{"compound": "columbite-type ZnV₂O₆", "system": "(310) slab, terminated by 3 O, with ZnV₂ beneath", "method": "r2SCAN", "ESS − EV (filled surface states) [eV]": 0.47, "isotropic part of the surface stress tensor (positive for tension) [N/m]": -0.9}
{"compound": "monoclinic Zr(AsO₄)F", "space_group": "No. 12", "system": "(010) slab, O-terminated, with ZrAsO₂F beneath", "method": "r2SCAN", "ESS − EV (filled surface states) [eV]": 0.16, "lowest empty surface level below the bottom of the conduction band [eV]": 0.23, "isotropic part of the surface stress tensor (positive for tension) [N/m]": 0.2}